First-principles data

hydroxylated (101) face of α-cristobalite (SiO2) bearing 4.9 Q³ silanols per nm², etch step (*O)3SiF + HF(g) → (*O)2SiF2 + *OH (HF breaking the Si-O back bond; biaxially strained by -4%), 1.50 nm² cell by r2SCAN+rVV10 -> Si-F distance at the transition state (a bond that the reaction forms) 1.86 Å, O-H distance at the transition state (a bond that the reaction forms) 1.11 Å, scissile F–H bond length in the transition structure 1.28 Å, scissile Si–O bond length in the transition structure 1.75 Å, ν_imag(TS) (lower bound) 592 cm-1
(111)-oriented silicon in which every top surface atom carries one H atom, etch step (*Si)3Si• + C2F6(g) → (*Si)3SiF + CF3(CF2)(g) (the dangling bond taking F from C2F6), 1.15 nm² cell by r2SCAN+rVV10 -> Si-F distance at the transition state (a bond that the reaction forms) 2.08 Å, scissile F–C bond length in the transition structure 1.68 Å, ν_imag(TS) (lower bound) 680 cm-1